Calculated properties

HSE06 run on tetragonal hafnium orthosilicate (HfSiO4) (space group I41/amd), Sn on the Hf site, net spin 0 μB at charge 0 and 1 μB at charge -1 (remark: one charge is never the lowest (negative U); such values missed their lab check) finished: emission FWHM at 0 K for hole capture in charge state -1 = 0.65 eV
r2SCAN run on a-InGaZnO (In:Ga:Zn = 2:1:3), O atom (bonded to 1 In, 1 Ga and 2 Zn; 3.87 Å from the defect) at interstitial H (charge -1; as a hydroxyl; nearest metals Zn at 2.4 Å, Ga at 2.4 Å, In at 2.6 Å, In at 2.8 Å and Zn at 3.0 Å) (remark: not checked against measurements; a learned potential made the glass; metals trap two of the electrons, and in HSE06 such forms are almost never as stable as charge +1; without the cell's charged background, about 0.2 eV higher per unit of positive charge; with the core hole its sign may differ) finished: initial-state oxygen 1s core-electron binding energy minus its mean value in the film without defects = 0.09 eV, change in the atom's initial-state O 1s binding energy on introducing the defect = -0.02 eV